Crystal & Space group & Case & Theory & Remark & Result & experimental value \\
\hline
TiNbI₈ & C2 & - & MACE-MPA-0+D3(BJ) (machine-learned potential) & - & wavenumber of the lowest-lying optical phonon at the Brillouin zone centre (negative if imaginary) 27.85 cm-1 & - \\
TiNbSn$_2$O$_6$ & #107 & ε$_{biax}$ = -1.5% in the (001) plane & PBEsol & - & cell volume per atom 12.9 A^3/atom & - \\
TiZrSr$_2$O$_6$ & #87 & - & PBE & - & cell parameter a 5.678 angstrom; unit cell dimension c 8.149 angstrom; calculated density 5.188 g/cm³; mean nearest-neighbour (NN) spacing 2.120 angstrom & - \\
wurtzite silicon carbide & - & +2% (0001) biaxial strain, out-of-plane dimension fixed & PBEsol & - & strain-induced change in total energy 15.03 meV per atom; ⟨σ$_∥$⟩ (tension positive) 11.22 GPa & - \\
MnCaSe$_2$ & #141 & - & PBE & - & bulk elastic modulus 56 GPa & - \\
monoclinic gallium oxide & - & - & HSE06@PBE & - & calculated band gap 4.01 eV & band gap = 4.9 eV (direct) \\
tin dioxide & #137 & fixed ZrO$_2$ cell & HSE06 & - & calculated band gap 2.43 eV & unstrained SnO2 (rutile, P42/mnm): band gap = 3.6 eV (single crystal) \\
MoP & P-6m2 & at 10 GPa & r2SCAN+rVV10 & - & density of states N(E) averaged over approximately E$_F$ ± 0.2 eV 0.338 states/eV per atom; mean Fermi speed 6.908 10⁵ m/s & - \\
GaSc$_2$BBi$_4$ & #156 & - & PET-OMat-S (machine-learned potential) & - & cell volume per atom 31.9 A^3/atom & - \\
Al$_{10}$W$_3$NbTi$_2$ & #99 & ε$_{biax}$ = +1.5% in the (110) plane & LDA & - & out-of-plane strain normal to (110) -0.609 % & - \\
PtBeS$_3$ & #63 & at 4 GPa & revPBE & doubtful & density of states N(E) averaged over approximately E$_F$ ± 0.2 eV 0.099 states/eV per atom & - \\
SnGeN$_2$ & #46 & ε$_{biax}$ = -3% in the (010) plane & PBEsol & - & average electron effective mass 0.26 m₀ & - \\
InAg$_4$Y & #216 & - & LDA & - & cell volume per atom 18.7 A^3/atom & - \\
AgCuIn4 & I422 & -3% biaxial strain in the (110) plane & PBEsol & - & out-of-plane strain normal to (110) 2.857 % & - \\
TiHfN$_2$ & #123 & +1.6% [110] uniaxial strain & PBEsol & - & mean transverse strain ε$_{trans}$ -0.222 % & - \\
AlGaN$_2$ & #8 & - & r2SCAN & - & calculated band gap 3.28 eV & - \\
PtTiSi & #216 & ε$_{biax}$ = -0.8% in the (001) plane & PBE & without LO-TO splitting & highest phonon wavenumber at q = 0 (without LO–TO splitting) 290 cm-1 & - \\
Al$_3$Ga$_3$NSb$_5$ & #25 & - & PBE & - & E$_f$ 0.03 eV/atom & - \\
TaScC$_2$ & #194 & ε$_{biax}$ = +1% in the (11$\bar{2}$0) plane & PBE & - & density of states N(E) averaged over approximately E$_F$ ± 0.2 eV 0.160 states/eV per atom; strain-induced change in total energy 3.306 meV per atom; ⟨σ$_∥$⟩ (tension positive) 4.571 GPa & - \\
CuAu-ordered GaAlAs2 & P-4m2 & -0.5% biaxial strain in the (001) plane & PBE & - & directionally averaged hole effective mass (harmonic mean) 0.137 m₀; strain-induced change in total energy 0.428 meV per atom; ⟨σ$_∥$⟩ (tension positive) -0.543 GPa & - \\
D03 GaFe$_3$ & #225 & - & PBE & - & magnetization M 1.53 μB per atom & - \\
Sr2H2ClBr & P4mm & - & PBEsol & - & cell volume per atom 19.9 A^3/atom & - \\
tetragonal perovskite lead titanate & - & ε$_{biax}$ = -2% in the (001) plane & RPBE & - & calculated band gap 2.00 eV & - \\
silver(III) oxide & #43 & +2.4% uniaxial deformation along [001], cell otherwise fixed & HSE06@PBE & - & calculated direct band gap 1.858 eV & - \\